First-principles data

crystal & case & functional & remark & result \\
\hline
an NbOI2-type monolayer of TiOCl2 & lowest form kept from a search in a 1×2 cell, on the polar form's lattice, space group Pmm2 & r2SCAN+rVV10 & not checked against measurements; only roughly relaxed, and may have returned to the polar or another known form & energy relative to the polar form -1 meV per 8-atom cell; magnitude of the electrostatic potential step across it 0.00 V; thickness between its outer atomic planes 3.36 Å \\
monolayer NbOClI of NbOI$_2$ type, Cl-top and I-bottom & in a form with the cell's two metals shifted opposite ways, on the polar form's lattice & PBEsol & not checked against measurements & energy relative to the polar form 1.74 meV per 8-atom cell \\